Simulation summary

When the triclinic MgGeV2O8 (1-10) surface (P1) is calculated with DFT (r2SCAN), the surface energy σ is 0.71 J/m^2.